## missing O atom with S added, near the boundary of amorphous SiO₂ on amorphous InGaZnO₄, d_int = 1.3 Å (in a-InGaZnO₄, from interface #1)
r²SCAN results
remark: one site in one model; a metastable level in HSE06; the glass itself may hold the carrier; includes a wider rearrangement of the stack; the same calculation in HSE06 missed its lab check
+4/+3 trap level above the valence band edge of amorphous InGaZnO₄: 1.03 eV
+3/+2 trap level above the valence band edge of amorphous InGaZnO₄: 0.43 eV
+2/+1 trap level above the valence band edge of amorphous InGaZnO₄: 1.48 eV
+1/0 trap level above the valence band edge of amorphous InGaZnO₄: 0.32 eV

## Al on Ga's site with added F near the interface of amorphous Al2O3 on amorphous InGaZnO4, 0.4 Å into the amorphous InGaZnO4 from interface 1
TASK results
remark: one site in one model; the glass itself may hold the carrier; includes a wider rearrangement of the stack; the same calculation in HSE06 missed its lab check
+2/-1 trap level above the valence band edge of amorphous InGaZnO₄: 0.75 eV
+1/-1 trap level above the valence band edge of amorphous InGaZnO₄: 0.58 eV